First-principles data

Crystal, Symmetry, Case, Method, Remark, Result
"AlMe2Cl adsorbed on bare Si(111), with adatoms and rest atoms (2×2)", -, "coverage 0.65 × 10¹⁴ cm⁻², molecular state", CCSD(T)-corrected RPA+rSE//r²SCAN+rVV10, "not checked against measurements; partly dissociated, with a bond stretched by over 18%; counts from the monomer, though the vapour can be largely dimers; at best metastable, as a reacted form is lower in r2SCAN+rVV10", adsorption energy (negative if bound) -1.61 eV
wurtzite Al0.67Sc0.33N(0001) film sandwiched between Ti-terminated TiN(111) electrodes under short-circuit conditions, -, "film thickness: 10 cation planes, alloy order: zigzag minority-cation chains, electrodes: rock-salt TiN strained to the film, interfaces: abrupt, single domain, plane order: tail to head of P", r²SCAN+rVV10, not checked against measurements; the electrode is strained by up to 5.6%, out-of-plane polar cation-anion offset in cation plane 7 0.53 Å; out-of-plane polar cation-anion offset in cation plane 8 0.53 Å; out-of-plane polar cation-anion offset in cation plane 9 0.52 Å; out-of-plane polar cation-anion offset in cation plane 10 0.56 Å
attack of water on Si(OH)3-OTi(OH)3 (a cluster representing titanium silicate) that breaks the Si–O bond in aqueous solution, -, "model with 3 extra explicit waters, reacting associatively in pure water", ωB97M-V/SMD//B3LYP-D4, "this method missed its lab check; the metal has fewer neighbors than in many solids, so may react far more easily than its film; the metal may hold too few waters; forms with a further bridge, which can be much lower, were left out", gas-phase electronic part of the Gibbs energy barrier at 25 °C -20.9 kJ/mol; continuum solvation part of the Gibbs energy barrier at 25 °C 19.4 kJ/mol; zero-point part of the Gibbs energy barrier at 25 °C 16.4 kJ/mol; thermal enthalpy part of the Gibbs energy barrier at 25 °C -6.5 kJ/mol; entropic (-TΔS) part of the Gibbs energy barrier at 25 °C 59.3 kJ/mol
amorphous GaZnO_x (Ga/Zn = 1/2), -, "Zn atom (neighbours O at 1.96, 1.98, 2.00 and 2.21 Å; nearest metal Ga at 2.88 Å; 2.46 Å from the defect) at an O vacancy (charge +1; the missing O was bonded to 2 Ga and 1 Zn; nearest metals Ga at 1.7 Å, Zn at 1.9 Å, Zn at 2.5 Å, Ga at 3.2 Å and Zn at 3.6 Å)", LAK on r²SCAN geometries, a learned potential made the glass; this form is never the stable one in HSE06, net s spin on the atom (in its PAW sphere) 0.002 electrons; net p spin on the atom (in its PAW sphere) 0.003 electrons; net d spin on the atom (in its PAW sphere) 0.006 electrons
CsCl-type IrAl(110) with one adsorbed Cl atom per cell, -, 101 Å² surface cell, r²SCAN + Boltzmann transport, this method missed its lab check on pure metals; a wider cell would probably scatter more, "diffuseness 1 - p of electron scattering (share of drift momentum lost, 0 if specular) 0.320; added resistivity times thickness per surface of a thick film (averaged over current directions) 13.91 μΩ cm nm; added resistivity times thickness per surface of a thick film (current along [001]) 5.65 μΩ cm nm; added resistivity times thickness per surface of a thick film (current along [1-10]) 21.92 μΩ cm nm; diffuse-scattering cross-section per defect 7.3 Å²; rise in resistivity times thickness over the clean surface's, scaled to one defect per nm² 3.17 μΩ cm nm"
MoO(C2H5)Cl2(ads) → MoO(C2H4)Cl2(ads) + H(ads) on the Mo(110) surface, -, -, rev-vdW-DF2, this method missed its lab check, activation barrier from the adsorbed reactant 0.51 eV
orthorhombic Sc3Ni4Ge4, Immm, "r2SCAN-relaxed structure, a < b < c", r²SCAN + Boltzmann transport with a constant mean free path, "this method missed its lab check; the bands' parts of the mean Hall coefficient nearly cancel, so unequal scattering could change even its sign", ordinary weak-field Hall coefficient at 295 K (negative if electron-like) (field along a) 1.18 ×10⁻¹⁰ m³/C; ordinary weak-field Hall coefficient at 295 K (negative if electron-like) (field along b) 1.74 ×10⁻¹⁰ m³/C; ordinary weak-field Hall coefficient at 295 K (negative if electron-like) (field along c) 0.202 ×10⁻¹⁰ m³/C; ordinary weak-field Hall coefficient at 295 K (negative if electron-like) (averaged over directions) 1.04 ×10⁻¹⁰ m³/C
gaseous TaCl4(NEtMe), -, name: tetrachloro(ethylmethylamido)tantalum, ωB97M-V//ωB97X-D3(BJ), -, Ta 5d share of the extra electron's orbital in the relaxed anion 74 %; Cl 3p share of the extra electron's orbital in the relaxed anion 16 %; share of the extra electron's orbital in the relaxed anion that lies outside the free atoms' occupied shells 7 %; root-mean-square radius of the extra electron's orbital in the relaxed anion 1.7 Å
tetragonal WSi2, I4/mmm, "Co dissolved, chemical potentials bounded by the elemental phases or spontaneous vacancy formation, competing compounds not considered", RPBE on r²SCAN geometries, the same calculation in r2SCAN missed its lab check; may not be converged with the cell's size; the lone guest isn't fully relaxed; this route is in doubt, "equilibrium activation energy of diffusion by W vacancies, from its most stable site (W-rich) 8.94 eV; equilibrium activation energy of diffusion by Si vacancies, from its most stable site (W-rich) 1.76 eV; equilibrium activation energy of diffusion by W vacancies, from its most stable site (Si-rich) 7.86 eV; equilibrium activation energy of diffusion by Si vacancies, from its most stable site (Si-rich) 3.41 eV"
amorphous indium gallium zinc oxide with an atomic ratio of In:Ga:Zn = 3:1:2, -, "O atom (neighbours Zn at 1.99 Å (which has 4 O), In at 2.03 Å (4 O), In at 2.33 Å (4 O), In at 2.38 Å (6 O); 3.02 Å from the defect) at an O vacancy (charge +1; the missing O was bonded to 3 In; nearest metals In at 2.1 Å, In at 2.3 Å, In at 3.0 Å, Zn at 3.4 Å and Zn at 3.4 Å)", LAK on r²SCAN geometries, not checked against measurements; a learned potential made the glass; it may ionize in a larger cell; this form is never the stable one in HSE06, isotropic ¹⁷O hyperfine coupling -91.0 MHz; principal ¹⁷O hyperfine value (smallest in size) -74.0 MHz; principal ¹⁷O hyperfine value (middle in size) -75.0 MHz; principal ¹⁷O hyperfine value (largest in size) -124 MHz
underdense amorphous InGaZnO4 of density 4.75 g/cm³, -, "O atom (bonded to 1 In, 1 Ga and 2 Zn at 1.91 to 2.17 Å), undefected host, quenched structure no. 4", LAK on r²SCAN geometries, such values missed their lab check; a learned potential made the glass, quadrupole coupling C_Q of ¹⁷O 3.18 MHz
clean TiN(100) surface, -, "reaction [C2H3O2]* + WF6 → F* + [C2H3O2]WF5* at a full inhibitor layer of acetic acid (bound by AcOH → C2H3O2* + ½ H2; 5.6 per nm²), 1.78 nm² surface unit cell, gas-phase pressure of 10 Pa", transition-state theory on r²SCAN+rVV10, "not checked against measurements; an unconfirmed saddle; its electronic state is in doubt; the adsorbed precursor is ionized, so this holds only at about one per cell; the product can fall back, so it assumes a further step that takes 1 s; with estimated vibrations", "log10 of the net rate per site in s⁻¹, ignoring competing reactions (250 °C) -6.2; log10 of the net rate per site in s⁻¹, ignoring competing reactions (400 °C) -7.7; log10 of the net rate per site in s⁻¹, ignoring competing reactions (550 °C) -8.6"